FeCo3Pt (space group P21/m), at 8 GPa by r2SCAN => lattice parameter along the a axis 5.683 Å, lattice constant b 3.594 Å, c 5.715 Å, calculated density 12.17 g cm⁻³, average nearest-neighbour interatomic distance 2.440 Å, minimum distance from Co to its nearest neighbors 2.412 Å
ordered Be₂MgSe₀.₅Te₂.₅ (space group Cm) by r2SCAN => lattice parameter along the a axis 13.73 Å, lattice constant b 4.115 Å, c 11.82 Å, calculated density 4.425 g cm⁻³, average nearest-neighbour interatomic distance 2.437 Å, lattice parameter β (conventional cell) 115.7 deg